Computed values

## Si diffusion in bulk fcc Ir
RPBE results
remark: the same calculation in r2SCAN missed its lab check
E_m of the substitutional Si–Ir vacancy pair: 1.57 eV